DFT results

Within PET-OMat-S (machine-learned potential), a (100) slab of Zr₂InAl (I4/mmm) (slab thickness = 8.6 Å) is found to have a surface energy of 1.3 J/m2.
A (001) slab of Y₅GeTe₄ (I4/m) (slab thickness = 9.0 Å) was studied in HSE06, where its calculated band gap equals 0.0 eV.